First-principles data

compound & symmetry & functional & energy of formation [eV per atom] \\
\hline
Sr4PrMn5O15 & #12 & PBE+U & -2.57 \\
Ag2AuBi & #216 & PET-OMat-S (machine-learned potential) & 0.09 \\
ordered In0.25Ga0.75S & #156 & rev-vdW-DF2 & -0.68 \\
Au2Ga & #194 & DFT (PBEsol) & -0.13 \\
ZrTa3Si4 & Pm & PET-OMat-S (machine-learned potential) & -0.56 \\
SnAl2HfO6 & #146 & MACE-MPA-0 (machine-learned potential) & -2.74 \\
Ba3ZrTi2O9 & #99 & DFT (r2SCAN) & -3.50 \\
YSi2 & P6/mmm & DFT (PBE) & -0.53 \\